DFT (r2SCAN) gives a substitutional iron impurity at the ruthenium site in TaRuRhNi in Pmmm (substitution level 1/8) a ΔE_sub of 0.2 eV.
PET-OMat-S (machine-learned potential) predicts that Y₆P₂As₃Sb in C2/m has a ΘD (elastic) of 337.5 K.
DFT (r2SCAN) predicts that a substitutional sulfur impurity at the oxygen site (site 2 of 2) in NaHgPO₄ in Cmcm (substitution level 1/16) has a computed width of the largest electronic gap close to EF of 1.274 eV and a computed E_LUMO − E_HOMO of 1.274 eV.
hybrid DFT (HSE06) predicts that a (101̄0)-oriented surface of GdCuCd in P6̄2m (19.2 Å thick film) (remark: doubtful: it includes the strain energy of another functional's geometry) has a surface energy γ of 1.3 J m-2.
optB88-vdW gives a substitutional phosphorus impurity at the sulfur site (site 2 of 5) in Sn₂Pt₂S₅Se₃ in Pm (substitution level 1/10) a net spin magnetic moment per cell of 0.926 μB and a largest local magnetic moment (spin contribution) of 0.357 μB.
DFT (PBEsol) gives a (112̄0)-oriented surface of Ca₄N₂BrI in R3̄m (5.6 Å thick film) a computed E_gap of 0.6 eV.
mBEEF gives a neutral iron-site vacancy (site 6 of 6) in MnFe₁₄Ga in Cmmm (relative to the pure elements, supercell of 32 atoms) (remark: doubtful: it includes the strain energy of another functional's geometry) a defect formation energy of 1.7 eV.
hybrid DFT (HSE06) gives a neutral P vacancy (site 3 of 4) in InAl2P3 in R3 (48-atom cell) a computed width of the largest electronic gap close to EF of 1.479 eV, a computed E_LUMO − E_HOMO of 0.000 eV, a net spin magnetic moment per cell of 1 μB and a largest local magnetic moment (spin contribution) of 0.072 μB.
r²SCAN+rVV10 gives a neutral iron-on-tin antisite in ZrRuFeSn in F4̄3m (calculated in a cell of 32 atoms) (remark: doubtful: the moment doesn't fit the electron count, so bands are partly filled on this k-mesh) a net spin magnetic moment per cell of 5.025 μB and a largest local magnetic moment (spin contribution) of 3.377 μB.
vdW-DF2 gives a neutral palladium-site vacancy (site 2 of 3) in Ba₂Pd₄AuSb₃ in P4̄m2 (calculated in a cell of 30 atoms) an average DOS within approximately ±0.4 eV of the Fermi level of 0.517 states/eV per atom.
CHGNet 0.3.0+D3(BJ) (machine-learned potential) predicts that a 2D sheet of uranyl fluoride in R3̄m (3-layer-thick film) has a cleavage energy Ecl of 0.1 J m-2.
DFT (r2SCAN) predicts that BaIr2PdGa4 in R-3m has an average volume per atom of 19 A^3/atom.
DFT-LDA predicts that RbK₂Br₃ in P3̄m1 has an effective mass of electrons of 0.34 m_e.
DFT (PBEsol) predicts that a neutral arsenic-site vacancy (site 2 of 2) in In₅N₂PAs₂ in Cm (calculated in a cell of 30 atoms) has an average DOS within approximately ±0.4 eV of the Fermi level of 0.217 states/eV per atom.
DFT (PBEsol) predicts that AlB₂P₃ in Pmm2 has a computed width of the largest electronic gap close to EF of 0.218 eV and a computed E_LUMO − E_HOMO of 0.218 eV.
HSE06+D3(BJ) gives a 2D sheet of TaS₅ in P2₁/m (thickness 1 layer) a computed E_gap of 0.0 eV.
DFT (r2SCAN) predicts that a neutral magnesium-on-indium antisite in MgIr₂In in Fm3̄m (calculated in a cell of 32 atoms) has an average DOS within approximately ±0.4 eV of the Fermi level of 0.370 states/eV per atom.
DFT (r2SCAN) predicts that In₃Al₃GaP₂As₅ in Cm has an effective mass of electrons of 0.10 m_e.
r²SCAN+SOC gives the (100) surface of LaIrGe2Si in I4mm (4.4 Å film) a surface energy γ of 1.2 J m-2.
hybrid DFT (HSE06) predicts that RbNbI₆ in R3̄ (remark: doubtful) has an effective mass of electrons of 1.13 m_e.
r²SCAN+D3(BJ) predicts that a neutral Ga vacancy (site 4 of 5) in Ga5Al2As6Sb in R3m (42-atom cell) has a largest local magnetic moment (spin contribution) of 0.265 μB.
r²SCAN+SOC predicts that a (0001)-oriented surface of Ti₈Ta₆Al in R3̄ (11.2 Å thick film) has an average DOS within approximately ±0.2 eV of the Fermi level of 1.333 states/eV per atom.
DFT (PBEsol) predicts that the (110) surface of Zr2Co3Si4 in Cmce (9.6 Å film) has an average DOS within approximately ±0.2 eV of the Fermi level of 0.727 states/eV per atom.
r²SCAN+rVV10 predicts that IrBr3 in C2/m has an effective mass of electrons of 1.01 m_e.
SG4 gives a neutral interstitial hydrogen atom in BaAg₁₀Zn₂ in P1̄ (relative to the pure elements, supercell of 26 atoms) (remark: doubtful: it includes the strain energy of another functional's geometry) a defect formation energy of 0.1 eV.
DFT (PBEsol) predicts that a (112̄0)-oriented surface of InGaP₂ in P3m1 (6.0 Å thick film) has a surface energy γ of 0.7 J m-2.
DSH predicts that a neutral sodium-site vacancy (4-fold site) in Na₄AuCoO₅ in Cmcm (calculated in a cell of 44 atoms) has a computed width of the largest electronic gap close to EF of 3.609 eV, a computed E_LUMO − E_HOMO of 0.728 eV, a net spin magnetic moment per cell of 17 μB and a largest local magnetic moment (spin contribution) of 3.243 μB.
HSE12s predicts that AgSeO₃ in P1̄ has a computed E_gap of 0.6 eV.
HISS gives Zr₄CuNi in I422 an average volume per atom of 19 A^3/atom.
HSEsol predicts that V2WMoTe8 in Pmm2 (remark: doubtful: the k-mesh, or the interpolation on it, may be too coarse) has a largest local magnetic moment (spin contribution) of 1.717 μB.
hybrid DFT (HSE06) predicts that the (100) surface of K2CdGeO4 in I-4 (14.7 Å film) has a computed smallest direct gap of 3.599 eV.
SevenNet-l3i5 (machine-learned potential) gives a (010)-oriented surface of Ca₂PF in Pmmn (4.2 Å thick film) a surface energy γ of 0.6 J m-2.